Computed values

## CdSe/CdS0.25Se0.75 on GaSb(001)
HSE06 with spin–orbit coupling results
conduction band offset of CdS$_{0.25}$Se$_{0.75}$ with respect to CdSe: 0.015 eV
valence band offset of CdSe with respect to CdS$_{0.25}$Se$_{0.75}$: 0.080 eV
calculated bandgap of CdSe: 1.388 eV
calculated bandgap of CdS$_{0.25}$Se$_{0.75}$: 1.483 eV

## CaHf$_{x}$Sn$_{1-x}$O$_{3}$ (x = 0.5)/La$_{0.5}$Y$_{0.5}$Al$_{0.25}$Sc$_{0.75}$O$_{3}$ heterostructure, pseudomorphic on CaHf$_{0.5}$Sn$_{0.5}$O$_{3}$(001)
a dielectric-dependent hybrid with spin–orbit coupling results
remark: this method failed a lab check: barrier for electrons
conduction band offset of La$_{0.5}$Y$_{0.5}$Al$_{0.25}$Sc$_{0.75}$O$_{3}$ with respect to CaHf$_{0.5}$Sn$_{0.5}$O$_{3}$: 0.249 eV

## In0.8125Ga0.1875P/Al0.1875Ga0.8125As0.25P0.75 on GaAs(110)
HSE06 with spin–orbit coupling results
conduction band offset of Al$_{0.1875}$Ga$_{0.8125}$As$_{0.25}$P$_{0.75}$ with respect to In$_{0.8125}$Ga$_{0.1875}$P: 0.244 eV
valence band offset of In$_{0.8125}$Ga$_{0.1875}$P with respect to Al$_{0.1875}$Ga$_{0.8125}$As$_{0.25}$P$_{0.75}$: 0.040 eV
calculated bandgap of In$_{0.8125}$Ga$_{0.1875}$P: 1.564 eV
calculated bandgap of Al$_{0.1875}$Ga$_{0.8125}$As$_{0.25}$P$_{0.75}$: 1.849 eV

## Ge$_{1-x}$Sn$_{x}$ (x = 0.0625)/Si$_{1-x}$Ge$_{x}$ (x = 0.40625) heterostructure, pseudomorphic on Ge(001)
HSE06 with spin–orbit coupling results
conduction band offset of Si$_{0.59375}$Ge$_{0.40625}$ with respect to Ge$_{0.9375}$Sn$_{0.0625}$: -0.391 eV
valence band offset of Ge$_{0.9375}$Sn$_{0.0625}$ with respect to Si$_{0.59375}$Ge$_{0.40625}$: 0.459 eV
calculated bandgap of Ge$_{0.9375}$Sn$_{0.0625}$: 0.546 eV
calculated bandgap of Si$_{0.59375}$Ge$_{0.40625}$: 0.614 eV